Calculated properties

At the r2SCAN level, ordered AgIn₀.₅Ga₀.₅Se₂ (100) (I4̄) (t_film = 9.0 Å) shows a mean distance to the nearest neighbour of 2.447 Å, a distance between the film's outermost nuclei of 9.497 Å and a shortest distance between two atoms of 2.277 Å.